Within PBEsol, NbPd$_{6}$Cu in Cmmm, No. 65 (P4/mmm order) is found to have an average DOS within approximately ±0.4 eV of the Fermi level of 0.771 states/eV per atom. Within r²SCAN, CaPdGa in P21/c is found to have an average DOS within approximately ±0.4 eV of the Fermi level of 0.383 states/eV per atom. Au3NbTe4 in Imm2 was studied in r²SCAN, where its average DOS within approximately ±0.4 eV of the Fermi level equals 0.338 states/eV per atom and its total energy with respect to the P-43m-ordered phase equals 161.9 meV per atom. Within rVV10, Ti$_{2}$ZrMoS$_{8}$ in P2/m, No. 10 (-2.25% uniaxial strain along [100], other dimensions held) is found to have an average DOS within approximately ±0.4 eV of the Fermi level of 0.418 states/eV per atom, a spin polarisation near the Fermi level of 4.23 %, a largest local spin magnetic moment μ$_{spin}$ of 0.400 μ_B, an elastic strain energy of 4.297 meV per atom and a uniaxial tensile stress (negative in compression) of -3.074 GPa. TaMo$_{2}$O$_{8}$ in C2/m, No. 12 was studied in v2-sregTM, where its average DOS within approximately ±0.4 eV of the Fermi level equals 0.238 states/eV per atom. Zr$_{3}$RuZn$_{2}$ in I4/mmm, No. 139 (I4/mmm order with 67% unlike pairs) was studied in SG4, where its average DOS within approximately ±0.4 eV of the Fermi level equals 0.636 states/eV per atom. HfTiTl$_{4}$Al$_{6}$ in I-42m, No. 121 was studied in r2SCAN+D3(BJ)-ATM, where its average DOS within approximately ±0.4 eV of the Fermi level equals 0.418 states/eV per atom. Within HSE06, Nb$_{5}$Si$_{3}$ in I4/mcm, No. 140 (-1.2% biaxial strain in the (110) plane) is found to have an average DOS within approximately ±0.4 eV of the Fermi level of 0.326 states/eV per atom. Within r2SCAN+D3(BJ), Mo2TiWS8 in No. 44 (+2.4% strain along [001], no Poisson relaxation) is found to have an average DOS within approximately ±0.4 eV of the Fermi level of 0.255 states/eV per atom, an elastic strain energy of 6.502 meV per atom and a uniaxial tensile stress (negative in compression) of 4.925 GPa. Within PBEsol, Ni$_{12}$AlP$_{3}$ in P4/mmm, No. 123 is found to have an average DOS within approximately ±0.4 eV of the Fermi level of 0.746 states/eV per atom. Within r²SCAN, Cu$_{2}$C$_{3}$S$_{3}$ in P-1, No. 2 (at 3 GPa) is found to have an average DOS within approximately ±0.4 eV of the Fermi level of 0.198 states/eV per atom. Within PBEsol, Y4Pb3Si5 in C2 is found to have an average DOS within approximately ±0.4 eV of the Fermi level of 0.441 states/eV per atom. Within rev-vdW-DF2, Nb$_{2}$Mo$_{2}$SeTe$_{7}$ in P3m1, No. 156 is found to have an average DOS within approximately ±0.4 eV of the Fermi level of 0.501 states/eV per atom. Within r2SCAN+SOC, Au6In5Bi in R32 is found to have an average DOS within approximately ±0.4 eV of the Fermi level of 0.356 states/eV per atom. Within r²SCAN, Nb$_{10}$Si$_{7}$ in P-31m, No. 162 is found to have an average DOS within approximately ±0.4 eV of the Fermi level of 0.454 states/eV per atom, a Hill shear modulus of 115.6 GPa, a VRH Young's modulus of 290.3 GPa, an elastic stiffness coefficient c$_{11}$ of 377.7 GPa, an elastic stiffness coefficient c$_{12}$ of 119.6 GPa and an elastic stiffness coefficient c$_{13}$ of 105.0 GPa. Within HSE06, Fe$_{3}$Pt$_{2}$PdNi$_{6}$ in Pmm2, No. 25 is found to have an average DOS within approximately ±0.4 eV of the Fermi level of 0.243 states/eV per atom, a spin polarisation near the Fermi level of -18.56 % and a largest local spin magnetic moment μ$_{spin}$ of 3.635 μ_B. Within r²SCAN, MnF$_{3}$ in Pm-3m, No. 221 (spins ferromagnetic) is found to have an average DOS within approximately ±0.4 eV of the Fermi level of 0.134 states/eV per atom, a spin polarisation near the Fermi level of 100 % and a largest local spin magnetic moment μ$_{spin}$ of 3.446 μ_B. Measurements on MnF3 (monoclinic, C2/c) find an ordered moment of 4 μB (for Mn, 4.2 K). Ti$_{9}$O$_{17}$ in P-1, No. 2 (+2% biaxial strain in the (010) plane) was studied in BEEF-vdW, where its average DOS within approximately ±0.4 eV of the Fermi level equals 0.572 states/eV per atom. Within PBEsol, YSc2Hf3N6 in C2/m (+3% biaxial strain in the (010) plane) is found to have an average DOS within approximately ±0.4 eV of the Fermi level of 0.250 states/eV per atom, an elastic strain energy of 31.87 meV per atom and a mean in-plane stress σ$_{∥}$ (positive = tensile) of 14.07 GPa. Ge7Si6C3 in R3m was studied in PBEsol, where its average DOS within approximately ±0.4 eV of the Fermi level equals 0.143 states/eV per atom. La$_{2}$Ag$_{3}$Al in Fmmm, No. 69 (+6.75% shear strain between [001] and [010]) was studied in WC, where its average DOS within approximately ±0.4 eV of the Fermi level equals 0.814 states/eV per atom. Within HSE06, SrAuIn in Pnma (+1.5% biaxial strain in the (001) plane) is found to have an average DOS within approximately ±0.4 eV of the Fermi level of 0.400 states/eV per atom, an elastic strain energy of 1.916 meV per atom and a mean in-plane stress σ$_{∥}$ (positive = tensile) of 0.770 GPa. Within r²SCAN, weberite-type Ag$_{2}$Te$_{2}$O$_{7}$ (+1.5% biaxial strain in the (001) plane, other dimensions held) (remark: doubtful: the average over energy may be far from the value at the Fermi level itself, and can even change the other way) is found to have an average DOS within approximately ±0.4 eV of the Fermi level of 0.314 states/eV per atom. Within PBEsol+SOC, MnGe4 in Fmmm is found to have an average DOS within approximately ±0.4 eV of the Fermi level of 0.567 states/eV per atom, a largest local spin magnetic moment μ$_{spin}$ of 0.951 μ_B and a largest absolute orbital contribution to an atom's magnetic moment of 0.028 μ_B. Within PBEsol, MgCdRh$_{8}$Zn$_{4}$Si$_{2}$ in I4/mmm, No. 139 is found to have an average DOS within approximately ±0.4 eV of the Fermi level of 0.344 states/eV per atom, a Hill shear modulus of 90.20 GPa, a VRH Young's modulus of 234.6 GPa, an elastic stiffness coefficient c$_{11}$ of 305.7 GPa, an elastic stiffness coefficient c$_{12}$ of 151.3 GPa and an elastic stiffness coefficient c$_{13}$ of 148.2 GPa. Within MS-B86bl, HfZrTi6Ge4 in Amm2 is found to have an average DOS within approximately ±0.4 eV of the Fermi level of 0.948 states/eV per atom. Within HISS, Fe$_{8}$P$_{2}$Sb$_{5}$As in Cm, No. 8 is found to have an average DOS within approximately ±0.4 eV of the Fermi level of 0.228 states/eV per atom, a spin polarisation near the Fermi level of 39.11 % and a largest local spin magnetic moment μ$_{spin}$ of 2.614 μ_B. Within optPBE-vdW, Mo$_{3}$ZrS$_{7}$Te in Pm, No. 6 is found to have an average DOS within approximately ±0.4 eV of the Fermi level of 0.368 states/eV per atom. Within HSE06, ZrPtNi$_{3}$Pd in R3m, No. 160 is found to have an average DOS within approximately ±0.4 eV of the Fermi level of 0.535 states/eV per atom. Within PBEsol, Cr$_{3}$S$_{4}$ in R-3, No. 148 (remark: doubtful: the average over energy may be far from the value at the Fermi level itself, and can even change the other way) is found to have an average DOS within approximately ±0.4 eV of the Fermi level of 0.627 states/eV per atom. HfTi$_{3}$Se$_{8}$ in C2/m, No. 12 (at 0.5 GPa) was studied in revTPSS, where its average DOS within approximately ±0.4 eV of the Fermi level equals 0.259 states/eV per atom. AgSbO in Pnma was studied in PBEsol, where its average DOS within approximately ±0.4 eV of the Fermi level equals 0.186 states/eV per atom, its Hill shear modulus equals 6.02 GPa, its VRH Young's modulus equals 17.40 GPa, its ν$_{H}$ equals 0.445, its polycrystalline longitudinal elastic wave velocity v$_{l}$ equals 3.019 km/s and its transverse elastic wave velocity in the polycrystal equals 0.952 km/s.